Relaxed structures from a DFT study of a Ge dangling bond (backed by two Ge and one O) near the interface of HfO2 on Ge(001)

They can include metastable forms and reference structures, such as a clean host or a free molecule. Learned potentials proposed many of the starting structures, and made any amorphous part.

A reaction's end (Ge88H6Hf37O86), relaxed in r2SCAN:
217
Lattice="11.3521 0 0 0 11.3521 0 -0.0988 -0.4446 27.7928" pbc="T T T"
Ge 11.051 8.631 0.086
Ge 0.458 2.461 0.495
Ge 8.192 5.536 0.548
Ge 5.895 7.969 0.514
Ge 8.742 0.027 0.616
Ge 2.694 -0.005 0.661
Ge 5.132 3.218 0.694
Ge 3.355 5.026 0.698
Ge 9.849 7.077 1.697
Ge 7.101 9.822 1.724
Ge 1.206 9.765 1.859
Ge 4.21 1.365 1.972
Ge 10.117 1.404 2.021
Ge 1.5 4.11 1.978
Ge 6.963 4.096 2.041
Ge 4.245 6.913 1.979
Ge 11.281 5.612 3.163
Ge 2.762 8.431 3.243
Ge 5.678 11.22 3.227
Ge 8.53 2.745 3.348
Ge 8.483 8.416 3.256
Ge 0.04 11.227 3.437
Ge 2.805 2.685 3.479
Ge 5.678 5.599 3.479
Ge 7.107 1.255 4.699
Ge 9.934 4.22 4.725
Ge 1.376 6.968 4.66
Ge 4.233 9.826 4.685
Ge 9.891 9.808 4.742
Ge 4.24 4.141 4.821
Ge 7.098 7.063 4.795
Ge 1.405 1.294 4.883
Ge 5.7 2.696 6.144
Ge 2.785 5.582 6.142
Ge -0.02 8.379 6.118
Ge 11.318 2.77 6.193
Ge 8.519 5.623 6.174
Ge 5.637 8.444 6.175
Ge 2.864 11.222 6.204
Ge 8.492 11.228 6.162
Ge 4.292 1.309 7.605
Ge 9.89 1.321 7.582
Ge 1.41 4.183 7.603
Ge 7.094 4.153 7.554
Ge 4.198 7.001 7.564
Ge 9.941 7.01 7.613
Ge 1.396 9.787 7.558
Ge 7.081 9.841 7.601
Ge -0.023 -0.128 8.959
Ge 5.694 -0.103 9.034
Ge 2.856 2.753 8.991
Ge 8.506 2.768 9.004
Ge -0.005 5.587 9.026
Ge 5.633 5.564 8.95
Ge 2.782 8.387 9.009
Ge 8.526 8.45 9.023
Ge 1.403 1.303 10.334
Ge 7.065 6.989 10.34
Ge 7.111 1.343 10.429
Ge 9.96 4.151 10.436
Ge 4.224 9.811 10.377
Ge 4.242 4.187 10.454
Ge 1.359 7.014 10.484
Ge 9.95 9.863 10.493
Ge 2.801 -0.1 11.747
Ge 0.032 2.667 11.818
Ge 5.688 2.744 11.841
Ge 8.524 5.64 11.76
Ge 5.624 8.364 11.759
Ge 8.577 0.01 11.887
Ge 2.741 5.557 11.877
Ge -0.004 8.445 11.98
Ge 7.048 9.891 13.069
Ge 4.16 1.341 13.168
Ge 7.285 4.071 13.171
Ge 4.186 6.963 13.238
Ge 1.325 4.129 13.305
Ge 1.483 9.916 13.334
Ge 10.042 1.337 13.424
Ge 9.892 6.977 13.355
Ge 5.882 5.626 14.311
Ge 5.505 -0.2 14.44
Ge 8.184 8.341 14.538
Ge 9.135 3.275 14.643
Ge 10.823 5.083 14.551
Ge 3.182 8.727 14.629
Ge 2.63 2.536 14.669
O 6.749 7.21 14.717
Ge 0.269 0.077 14.891
O 4.391 9.976 15.254
O 1.486 1.334 15.526
H 6.315 0.469 15.569
O 5.817 5.196 16.035
H 11.272 5.352 15.974
O 3.536 2.846 16.118
O 2.564 8.465 16.23
O 7.99 8.797 16.253
O 10.882 10.791 16.325
O 8.758 2.998 16.369
O 2.978 5.638 16.351
O 8.442 5.925 16.684
Hf 6.555 7.108 16.862
O -0.021 7.928 17.042
O 4.92 8.033 17.234
O 4.296 0.526 17.322
Hf 1.82 6.912 17.429
O 8.051 0.508 17.477
O 5.778 3.017 17.499
Hf 7.491 4.176 17.484
Hf 3.977 4.411 17.529
O 2.059 10.652 17.547
Hf 3.99 9.789 17.575
Hf 2.406 1.32 17.681
Hf 6.17 1.085 17.935
O 0.241 5.668 17.932
Hf 0.229 9.729 18.028
O 2.187 3.34 18.093
Hf 8.148 9.828 18.127
Hf 9.808 6.742 18.21
O 6.088 10.264 18.171
O 5.828 5.611 18.379
Hf 9.706 1.581 18.478
O 7.593 7.709 18.526
O 0.48 1.22 18.555
O 9.841 10.919 18.805
O 2.799 5.687 18.885
O 1.88 8.345 18.894
O 9.842 8.641 18.892
O 8.031 2.728 18.999
O 10.452 3.496 18.966
O 8.313 5.262 18.982
Hf 0.899 4.285 19.275
O 3.953 9.903 19.599
O 2.865 1.136 19.731
O 5.746 0.96 19.847
O 4.236 3.768 19.841
Hf 6.77 6.445 19.937
O 0.553 10.22 20.065
O 7.747 10.159 20.105
O 10.227 6.148 20.188
Hf 9.068 4.038 20.47
O 5.936 8.159 20.52
Hf 0.97 0.876 20.621
O 10.081 1.403 20.583
Hf 5.759 10.236 20.595
Hf 4.417 2.089 20.85
O 1.247 2.887 20.814
Hf 3.403 5.44 20.841
Hf 2.413 9.107 20.751
Hf 9.601 10.357 20.898
O 1.252 5.455 21.002
O 7.846 5.453 21.349
O 3.337 7.366 21.335
O 5.361 5.788 21.487
O 10.458 3.96 21.932
Hf 10.985 6.747 21.947
O 9.534 8.56 21.903
O 2.012 10.862 21.991
O 8.067 3.024 22.056
O 0.893 8.344 22.143
O 4.16 9.555 22.066
O 5.448 0.324 22.226
O 10.884 -0.12 22.337
O 8.362 0.142 22.255
O 5.355 3.147 22.446
Hf 5.15 7.772 22.419
O 3.228 1.755 22.45
O 3.062 4.384 22.522
Hf 1.032 3.895 22.603
Hf 9.671 1.843 22.72
O 6.74 9.244 22.705
Hf 6.762 4.509 22.756
Hf 3.655 -0.098 23.271
O 0.346 2.086 23.393
O 9.564 6.423 23.386
O 6.758 6.724 23.397
Hf 0.605 9.921 23.433
O 0.707 5.741 23.514
Hf 8.382 8.189 23.635
Hf 6.913 -0.114 23.683
Hf 3.915 3.184 23.946
O 4.556 7.506 24.357
O 10.351 9.08 24.436
O 2.44 9.915 24.359
O 9.041 0.927 24.519
O 9.525 3.35 24.452
O 5.036 10.45 24.635
O 6.566 1.687 24.703
O 1.908 3.694 24.663
O 7.375 4.53 24.718
O 4.897 4.743 24.739
O 3.135 1.398 24.892
O 7.948 9.853 24.864
O 0.196 -0.031 25.049
Hf 9.359 5.341 25.087
Hf 1.16 1.746 25.239
Hf 6.083 6.31 25.316
Hf 1.478 5.628 25.426
O 8.138 6.975 25.472
Hf 8.133 2.457 25.609
Hf 3.884 9.061 25.554
Hf 9.662 10.641 25.569
O 2.151 7.585 25.724
O 11.057 5.626 26.131
H 1.402 8.043 26.145
H 1.079 10.168 26.362
O -0.073 2.51 26.66
O 5.276 7.842 26.65
O 8.602 4.124 26.935
O 2.661 5.022 26.922
H 1.055 9.628 26.876
O 8.46 0.637 26.952
H 5.503 2.4 27.063
O 3.521 9.979 27.291
O 9.79 9.782 27.507
O 1.613 0.858 27.588
O 6.69 6.051 27.607

A reaction's end (Ge88H6Hf37O86), relaxed in r2SCAN:
217
Lattice="11.3521 0 0 0 11.3521 0 -0.0988 -0.4446 27.7928" pbc="T T T"
Ge 11.049 8.879 0.419
Ge 0.431 2.501 0.481
Ge 8.2 5.544 0.53
Ge 5.923 7.99 0.496
Ge 2.722 0.081 0.611
Ge 8.734 0.065 0.65
Ge 5.167 3.245 0.695
Ge 3.348 4.993 0.689
Ge 9.849 7.07 1.667
Ge 7.11 9.837 1.726
Ge 4.232 6.934 1.912
Ge 1.317 9.939 1.94
Ge 4.239 1.398 1.972
Ge 10.116 1.45 2.036
Ge 1.505 4.113 1.993
Ge 6.982 4.128 2.058
Ge 11.313 5.641 3.163
Ge 2.785 8.436 3.243
Ge 8.509 8.449 3.248
Ge 5.69 11.237 3.226
Ge 8.534 2.774 3.366
Ge 2.811 2.692 3.486
Ge 5.659 5.635 3.452
Ge 0.019 11.294 3.487
Ge 7.107 1.281 4.705
Ge 9.936 4.258 4.724
Ge 1.383 7 4.667
Ge 4.242 9.854 4.685
Ge 4.245 4.166 4.812
Ge 7.104 7.079 4.769
Ge 9.895 9.829 4.76
Ge 1.422 1.328 4.913
Ge 5.7 2.722 6.145
Ge 2.796 5.604 6.139
Ge -0.012 8.403 6.13
Ge 8.491 -0.096 6.168
Ge 11.325 2.811 6.198
Ge 8.516 5.649 6.172
Ge 5.653 8.468 6.162
Ge 2.872 11.236 6.218
Ge 4.298 1.332 7.609
Ge 9.895 1.349 7.581
Ge 1.418 4.214 7.607
Ge 7.097 4.174 7.555
Ge 4.212 7.024 7.556
Ge 9.941 7.031 7.614
Ge 1.403 9.805 7.571
Ge 7.084 9.867 7.602
Ge -0.019 -0.103 8.959
Ge 5.694 -0.084 9.038
Ge 2.856 2.774 8.991
Ge 8.509 2.789 9.006
Ge -0.002 5.61 9.03
Ge 5.637 5.585 8.95
Ge 2.793 8.401 9.012
Ge 8.529 8.475 9.019
Ge 1.408 1.322 10.336
Ge 7.07 7.014 10.333
Ge 7.114 1.36 10.428
Ge 4.241 4.207 10.45
Ge 9.967 4.169 10.438
Ge 4.225 9.829 10.385
Ge 1.365 7.032 10.488
Ge 9.954 9.883 10.491
Ge 8.53 5.667 11.749
Ge 2.799 -0.085 11.755
Ge 0.036 2.679 11.822
Ge 5.68 2.758 11.831
Ge 5.63 8.38 11.761
Ge 8.581 0.026 11.886
Ge 2.741 5.569 11.882
Ge 0 8.465 11.983
Ge 7.282 4.091 13.134
Ge 7.052 9.909 13.07
Ge 4.156 1.361 13.172
Ge 4.195 6.973 13.236
Ge 1.325 4.14 13.313
Ge 1.479 9.934 13.349
Ge 10.047 1.344 13.426
Ge 9.893 6.995 13.355
Ge 5.892 5.632 14.305
Ge 5.512 -0.175 14.439
Ge 10.811 5.091 14.546
Ge 8.184 8.355 14.54
Ge 9.115 3.289 14.604
Ge 3.192 8.739 14.62
Ge 2.621 2.543 14.685
O 6.757 7.216 14.703
Ge 0.263 0.087 14.925
O 4.396 9.995 15.239
O 1.478 1.347 15.54
H 6.321 0.491 15.567
O 5.845 5.187 16.02
H 11.262 5.34 15.972
O 3.56 2.849 16.103
O 2.591 8.452 16.216
O 7.984 8.806 16.247
O 8.696 3.004 16.305
O 3.009 5.621 16.34
O 10.871 10.802 16.359
O 8.462 5.926 16.665
Hf 6.566 7.106 16.859
O 0.027 7.903 17.002
O 4.934 8.035 17.209
O 4.311 0.54 17.349
Hf 1.844 6.895 17.414
O 8.087 0.49 17.494
O 5.775 3.01 17.5
Hf 7.483 4.167 17.472
Hf 3.985 4.387 17.534
O 2.073 10.638 17.514
Hf 4.015 9.794 17.561
Hf 2.414 1.293 17.733
O 0.267 5.635 17.896
Hf 6.2 1.087 17.966
Hf 0.249 9.701 18.039
O 2.194 3.318 18.091
Hf 8.164 9.817 18.145
O 6.094 10.27 18.144
Hf 9.833 6.705 18.162
O 5.838 5.605 18.367
Hf 9.72 1.544 18.517
O 7.587 7.705 18.522
O 0.478 1.196 18.585
O 9.846 8.615 18.78
O 10.453 3.482 18.938
O 2.809 5.66 18.881
O 1.887 8.313 18.883
O 9.842 10.896 18.912
O 8.02 2.705 18.973
O 8.322 5.246 18.965
Hf 0.902 4.266 19.274
O 3.948 9.883 19.58
O 2.862 1.104 19.77
O 5.739 0.949 19.866
O 4.242 3.734 19.856
Hf 6.786 6.436 19.93
O 0.653 10.215 20.03
O 10.251 6.135 20.142
O 7.703 10.174 20.113
Hf 9.081 4.021 20.456
O 5.946 8.151 20.513
O 10.045 1.461 20.616
Hf 5.72 10.232 20.603
Hf 0.958 0.848 20.667
Hf 2.409 9.091 20.746
O 1.239 2.869 20.814
Hf 3.412 5.415 20.837
Hf 4.411 2.068 20.898
O 1.265 5.437 20.999
Hf 9.506 10.377 20.99
O 7.865 5.438 21.334
O 3.333 7.339 21.341
O 5.373 5.768 21.466
O 9.458 8.55 21.848
O 10.47 4.019 21.919
Hf 10.997 6.692 21.918
O 4.153 9.536 22.049
O 1.988 10.829 22.034
O 8.073 3.024 22.057
O 0.842 8.328 22.091
O 5.402 0.317 22.234
O 10.894 -0.122 22.311
O 8.343 0.139 22.35
Hf 5.152 7.748 22.396
O 3.209 1.737 22.49
O 5.355 3.136 22.487
O 3.071 4.37 22.525
Hf 1.041 3.883 22.617
Hf 9.66 1.848 22.727
O 6.725 9.238 22.712
Hf 6.775 4.502 22.752
Hf 3.63 -0.142 23.318
O 0.334 2.055 23.386
O 9.589 6.482 23.388
O 6.778 6.686 23.368
Hf 0.597 9.883 23.438
O 0.719 5.715 23.526
Hf 8.357 8.23 23.627
Hf 6.787 -0.16 23.759
Hf 3.89 3.181 23.977
O 4.644 7.51 24.335
O 10.168 9.203 24.31
O 2.432 9.795 24.34
O 9.561 3.417 24.428
O 9.189 1 24.588
O 1.894 3.661 24.642
H 0.323 7.966 24.617
O 5.002 10.439 24.636
O 6.638 1.672 24.736
O 7.393 4.528 24.725
O 4.884 4.734 24.786
H 1.053 8.021 24.798
O 3.104 1.361 24.923
O 7.881 9.898 24.937
O 0.254 -0.14 25.117
Hf 9.406 5.397 25.07
Hf 1.135 1.715 25.232
Hf 6.101 6.313 25.29
Hf 1.526 5.669 25.464
O 8.141 6.995 25.465
Hf 8.192 2.511 25.598
Hf 3.752 8.881 25.603
Hf 9.642 10.682 25.572
O 2.448 7.364 25.902
O 11.055 5.746 26.144
O 11.208 2.48 26.647
O 5.355 7.879 26.639
O 8.642 4.138 26.949
O 2.55 4.708 26.919
H 0.25 8.05 26.898
O 8.462 0.636 26.987
H 5.525 2.407 27.069
O 3.43 9.976 27.265
O 1.581 0.888 27.584
O 6.707 6.056 27.623
O 9.835 9.809 27.568

A reaction's end (Ge88H6Hf37O86), relaxed in r2SCAN:
217
Lattice="11.3521 0 0 0 11.3521 0 -0.0988 -0.4446 27.7928" pbc="T T T"
H 1.747 7.334 0.241
Ge 11.038 8.885 0.392
Ge 0.427 2.493 0.474
Ge 8.2 5.542 0.521
Ge 5.897 7.974 0.489
Ge 2.718 0.068 0.596
Ge 8.715 0.08 0.648
Ge 3.394 5.005 0.631
Ge 5.188 3.233 0.674
H 1.379 7.009 0.808
Ge 9.843 7.074 1.656
Ge 7.092 9.836 1.707
Ge 4.242 1.392 1.949
Ge 1.521 4.134 1.934
Ge 4.25 6.91 1.947
Ge 1.312 9.935 1.931
Ge 10.111 1.451 2.034
Ge 6.987 4.128 2.055
Ge 11.316 5.639 3.143
Ge 2.793 8.44 3.243
Ge 8.501 8.454 3.232
Ge 5.687 11.237 3.219
Ge 2.815 2.709 3.447
Ge 8.538 2.777 3.366
Ge 5.678 5.623 3.47
Ge 0.02 11.295 3.477
Ge 7.107 1.28 4.698
Ge 9.946 4.261 4.717
Ge 1.383 7 4.656
Ge 9.893 9.829 4.748
Ge 4.244 9.856 4.684
Ge 4.245 4.158 4.808
Ge 7.115 7.084 4.77
Ge 1.428 1.341 4.888
Ge 5.699 2.716 6.142
Ge 2.795 5.602 6.132
Ge -0.015 8.402 6.121
Ge 8.491 -0.098 6.161
Ge -0.022 2.811 6.19
Ge 8.526 5.652 6.17
Ge 5.656 8.468 6.16
Ge 2.871 11.246 6.205
Ge 7.099 4.174 7.546
Ge 4.297 1.331 7.607
Ge 9.898 1.349 7.573
Ge 1.419 4.213 7.604
Ge 4.212 7.022 7.55
Ge 9.945 7.033 7.614
Ge 1.402 9.81 7.558
Ge 7.086 9.865 7.6
Ge 5.638 5.582 8.945
Ge -0.021 -0.105 8.955
Ge 5.694 -0.087 9.034
Ge 2.857 2.772 8.99
Ge 8.509 2.788 8.999
Ge -0.001 5.608 9.027
Ge 2.791 8.403 9.002
Ge 8.528 8.472 9.02
Ge 1.405 1.319 10.335
Ge 7.068 7.009 10.335
Ge 7.114 1.358 10.424
Ge 4.243 4.205 10.449
Ge 9.965 4.168 10.434
Ge 4.226 9.826 10.38
Ge 1.364 7.032 10.482
Ge 9.951 9.882 10.49
Ge 2.799 -0.089 11.75
Ge 0.031 2.679 11.819
Ge 5.683 2.755 11.832
Ge 8.527 5.66 11.753
Ge 5.626 8.375 11.761
Ge 8.576 0.023 11.887
Ge 2.74 5.568 11.878
Ge -0.004 8.46 11.978
Ge 7.284 4.085 13.146
Ge 7.048 9.902 13.072
Ge 4.156 1.356 13.169
Ge 4.19 6.969 13.238
Ge 1.322 4.139 13.31
Ge 1.48 9.925 13.339
Ge 10.044 1.343 13.423
Ge 9.89 6.991 13.357
Ge 5.886 5.627 14.306
Ge 5.5 -0.188 14.438
Ge 8.18 8.349 14.546
Ge 9.121 3.284 14.623
Ge 10.813 5.09 14.552
Ge 3.178 8.726 14.629
Ge 2.619 2.539 14.678
O 6.753 7.21 14.707
Ge 0.262 0.078 14.905
O 4.379 9.987 15.238
O 1.476 1.338 15.526
H 6.311 0.474 15.568
O 5.823 5.185 16.02
H 11.261 5.348 15.978
O 3.539 2.848 16.111
O 2.564 8.453 16.225
O 8.713 2.995 16.33
O 2.974 5.628 16.35
O 7.979 8.796 16.255
O 10.87 10.788 16.332
O 8.439 5.913 16.677
Hf 6.551 7.098 16.862
O -0.018 7.908 17.022
O 4.925 8.043 17.2
O 4.294 0.525 17.33
Hf 1.805 6.897 17.427
O 8.053 0.486 17.482
O 5.762 3.009 17.499
Hf 7.473 4.161 17.477
Hf 3.961 4.396 17.537
O 2.051 10.637 17.534
Hf 3.989 9.791 17.565
Hf 2.393 1.3 17.714
O 0.229 5.641 17.925
Hf 6.176 1.083 17.951
Hf 0.22 9.706 18.039
O 2.17 3.324 18.09
Hf 9.797 6.712 18.199
Hf 8.143 9.81 18.15
O 6.079 10.26 18.184
O 5.81 5.605 18.367
Hf 9.704 1.548 18.5
O 7.578 7.692 18.527
O 0.468 1.202 18.57
O 9.83 8.615 18.846
O 9.831 10.893 18.838
O 2.78 5.671 18.884
O 1.849 8.325 18.893
O 8.008 2.697 18.985
O 10.429 3.471 18.97
O 8.293 5.239 18.978
Hf 0.877 4.259 19.283
O 3.931 9.88 19.58
O 2.852 1.111 19.745
O 4.22 3.749 19.843
O 5.729 0.953 19.852
Hf 6.755 6.421 19.939
O 0.561 10.211 20.061
O 7.726 10.17 20.126
O 10.203 6.138 20.18
Hf 9.037 4.011 20.478
O 5.939 8.148 20.512
O 10.058 1.371 20.603
Hf 5.726 10.226 20.583
Hf 0.967 0.852 20.663
O 1.237 2.871 20.817
Hf 3.386 5.427 20.838
Hf 2.398 9.093 20.754
Hf 4.404 2.075 20.871
Hf 9.563 10.384 20.949
O 1.228 5.442 21.003
O 7.816 5.415 21.35
O 3.326 7.35 21.331
O 5.343 5.772 21.482
O 10.443 3.932 21.914
Hf 10.974 6.74 21.931
O 9.528 8.571 21.9
O 4.159 9.537 22.044
O 2.003 10.837 21.991
O 8.051 3.004 22.074
O 0.884 8.32 22.136
O 5.421 0.309 22.218
O 8.358 0.131 22.347
O 10.889 -0.141 22.359
Hf 5.149 7.753 22.407
O 3.208 1.738 22.467
O 5.336 3.12 22.456
O 3.035 4.375 22.514
Hf 1.007 3.887 22.617
Hf 9.661 1.831 22.734
O 6.738 9.217 22.715
Hf 6.74 4.483 22.788
Hf 3.642 -0.134 23.295
O 0.352 2.04 23.372
O 9.547 6.44 23.36
O 6.776 6.702 23.378
O 0.661 5.727 23.525
Hf 0.59 9.878 23.453
Hf 8.38 8.205 23.638
Hf 6.806 -0.179 23.727
Hf 3.865 3.185 23.944
O 4.596 7.479 24.334
O 2.428 9.855 24.311
O 9.579 3.404 24.431
O 10.318 9.067 24.438
O 9.248 0.981 24.601
O 1.877 3.678 24.64
O 5 10.421 24.619
O 6.688 1.647 24.717
O 7.415 4.528 24.744
O 4.952 4.724 24.657
O 3.112 1.383 24.909
O 7.959 9.884 24.889
O 0.275 -0.134 25.129
Hf 9.402 5.378 25.065
Hf 1.138 1.72 25.222
Hf 6.103 6.308 25.287
Hf 1.482 5.711 25.431
O 8.139 6.994 25.467
Hf 8.229 2.472 25.61
Hf 3.691 8.877 25.561
Hf 9.695 10.645 25.583
O 2.21 7.503 25.74
O 11.041 5.714 26.166
O 11.211 2.48 26.641
O 5.262 7.823 26.642
O 2.729 4.876 26.829
H 0.177 8.113 26.824
O 8.471 0.636 26.974
O 8.652 4.121 26.957
H 5.571 2.395 27.056
O 3.404 9.948 27.247
O 1.583 0.887 27.578
O 6.704 6.054 27.607
O 9.813 9.827 27.583

A reaction's end (Ge88H6Hf37O86), relaxed in r2SCAN:
217
Lattice="11.3521 0 0 0 11.3521 0 -0.0988 -0.4446 27.7928" pbc="T T T"
H 1.146 6.724 0.416
Ge 0.453 2.468 0.495
Ge 8.136 5.469 0.546
Ge 5.898 7.967 0.498
Ge 8.762 0.09 0.589
Ge 2.693 0.008 0.653
Ge 5.142 3.195 0.669
Ge 3.379 5.005 0.651
H 10.441 7.79 0.763
H 1.417 7.158 0.962
Ge 7.139 9.825 1.672
Ge 9.738 6.849 1.867
Ge 1.24 9.803 1.867
Ge 4.238 1.345 1.955
Ge 10.124 1.43 2.032
Ge 1.549 4.082 1.972
Ge 4.253 6.9 1.959
Ge 6.938 4.058 2.068
Ge 0.003 5.536 3.234
Ge 2.794 8.442 3.232
Ge 5.717 11.207 3.208
Ge 8.493 8.453 3.268
Ge 8.539 2.741 3.369
Ge 0.045 11.241 3.433
Ge 2.841 2.661 3.475
Ge 5.672 5.596 3.478
Ge 7.117 1.246 4.707
Ge 1.412 6.986 4.67
Ge 4.264 9.824 4.68
Ge 4.252 4.131 4.828
Ge 9.942 4.194 4.764
Ge 7.114 7.052 4.785
Ge 9.921 9.817 4.756
Ge 1.426 1.287 4.882
Ge 2.805 5.579 6.149
Ge -0.002 8.376 6.128
Ge 5.712 2.689 6.151
Ge -0.011 2.752 6.212
Ge 8.532 5.624 6.185
Ge 5.662 8.44 6.174
Ge 2.885 11.214 6.201
Ge 8.505 11.226 6.171
Ge 4.302 1.304 7.61
Ge 9.905 1.311 7.595
Ge 7.105 4.147 7.56
Ge 1.425 4.183 7.609
Ge 4.221 6.996 7.567
Ge 9.954 7.01 7.621
Ge 1.417 9.784 7.563
Ge 7.096 9.837 7.607
Ge -0.007 -0.136 8.968
Ge 5.703 -0.109 9.036
Ge 2.866 2.749 8.996
Ge 8.52 2.765 9.009
Ge 0.007 5.583 9.031
Ge 5.648 5.559 8.958
Ge 2.801 8.381 9.012
Ge 8.539 8.448 9.03
Ge 1.413 1.301 10.341
Ge 7.077 6.987 10.345
Ge 7.119 1.339 10.429
Ge 9.971 4.149 10.441
Ge 4.234 9.808 10.384
Ge 4.251 4.184 10.457
Ge 1.37 7.011 10.486
Ge 9.962 9.857 10.5
Ge 2.809 -0.103 11.754
Ge 0.038 2.663 11.823
Ge 5.695 2.739 11.841
Ge 8.537 5.641 11.764
Ge 5.633 8.359 11.764
Ge 8.585 0.008 11.888
Ge 2.747 5.551 11.881
Ge 0.006 8.439 11.986
Ge 7.055 9.888 13.069
Ge 4.165 1.343 13.173
Ge 7.293 4.069 13.161
Ge 4.193 6.957 13.24
Ge 1.328 4.126 13.309
Ge 1.487 9.912 13.34
Ge 10.047 1.332 13.426
Ge 9.899 6.975 13.366
Ge 5.892 5.621 14.306
Ge 5.51 -0.201 14.439
Ge 8.187 8.34 14.544
Ge 9.134 3.272 14.639
Ge 10.825 5.077 14.56
Ge 3.184 8.719 14.629
Ge 2.627 2.532 14.674
O 6.754 7.207 14.704
Ge 0.267 0.07 14.9
O 4.387 9.978 15.238
O 1.479 1.335 15.521
H 6.323 0.46 15.568
O 5.824 5.189 16.024
H 11.275 5.335 15.986
O 3.53 2.85 16.116
O 2.562 8.462 16.226
O 7.976 8.8 16.249
O 10.867 10.791 16.327
O 8.737 2.995 16.355
O 2.973 5.638 16.352
O 8.439 5.921 16.672
Hf 6.546 7.107 16.858
O -0.02 7.917 17.018
O 4.918 8.045 17.204
O 4.286 0.53 17.316
Hf 1.803 6.908 17.427
O 8.043 0.503 17.475
O 5.763 3.018 17.495
Hf 7.474 4.173 17.477
Hf 3.959 4.406 17.539
O 2.046 10.649 17.534
Hf 3.982 9.797 17.563
Hf 2.39 1.314 17.699
Hf 6.162 1.087 17.938
O 0.226 5.657 17.93
Hf 0.215 9.718 18.035
O 2.167 3.338 18.09
Hf 8.139 9.825 18.139
Hf 9.794 6.727 18.195
O 6.073 10.267 18.171
O 5.807 5.614 18.367
Hf 9.696 1.572 18.482
O 7.574 7.706 18.521
O 0.463 1.221 18.558
O 9.825 8.631 18.836
O 9.824 10.915 18.827
O 2.775 5.684 18.885
O 1.846 8.339 18.892
O 8.01 2.72 18.991
O 10.429 3.491 18.968
O 8.289 5.259 18.973
Hf 0.878 4.274 19.285
O 3.928 9.897 19.579
O 2.849 1.129 19.735
O 5.724 0.965 19.841
O 4.216 3.767 19.838
Hf 6.749 6.441 19.933
O 0.552 10.227 20.058
O 7.722 10.179 20.112
O 10.196 6.157 20.183
Hf 9.036 4.036 20.47
O 5.924 8.163 20.503
Hf 0.964 0.872 20.642
O 10.056 1.391 20.588
Hf 5.726 10.241 20.58
O 1.236 2.888 20.821
Hf 3.383 5.446 20.837
Hf 2.393 9.114 20.751
Hf 4.401 2.091 20.864
Hf 9.555 10.414 20.938
O 1.222 5.463 21.007
O 7.814 5.442 21.344
O 3.318 7.369 21.33
O 5.339 5.794 21.48
O 10.44 3.934 21.91
Hf 10.968 6.768 21.931
O 9.522 8.597 21.893
O 4.146 9.558 22.044
O 1.995 10.862 21.987
O 8.047 3.032 22.074
O 0.88 8.346 22.139
O 5.411 0.334 22.204
O 8.346 0.158 22.315
O 10.881 -0.104 22.355
O 5.334 3.152 22.439
Hf 5.14 7.777 22.403
O 3.209 1.761 22.465
O 3.035 4.397 22.513
Hf 1.01 3.914 22.622
Hf 9.671 1.873 22.708
O 6.724 9.249 22.69
Hf 6.736 4.514 22.776
Hf 3.636 -0.11 23.292
O 0.345 2.081 23.388
O 9.54 6.469 23.36
O 6.769 6.729 23.372
Hf 0.588 9.914 23.445
O 0.646 5.749 23.53
Hf 8.366 8.235 23.623
Hf 6.803 -0.129 23.704
Hf 3.876 3.202 23.942
O 4.594 7.507 24.336
O 2.417 9.897 24.324
O 9.584 3.453 24.447
O 10.306 9.109 24.425
O 9.168 1.041 24.551
O 1.892 3.712 24.643
O 4.997 10.444 24.611
O 6.622 1.698 24.692
O 7.41 4.553 24.741
O 4.944 4.749 24.666
O 3.119 1.411 24.909
O 7.933 9.913 24.86
O 0.251 -0.079 25.105
Hf 9.404 5.418 25.073
Hf 1.15 1.757 25.227
Hf 6.097 6.335 25.286
Hf 1.487 5.753 25.433
O 8.127 7.025 25.462
Hf 9.66 10.719 25.523
Hf 8.175 2.532 25.575
Hf 3.702 8.916 25.565
O 2.197 7.551 25.731
O 11.042 5.793 26.177
O -0.081 2.519 26.669
O 5.254 7.821 26.652
O 8.447 0.684 26.944
O 2.672 4.916 26.87
O 8.644 4.128 26.958
H 5.553 2.377 27.055
O 3.412 9.949 27.261
Ge -0.096 8.545 27.515
O 9.884 9.908 27.471
O 1.581 0.841 27.61
O 6.709 6.05 27.612
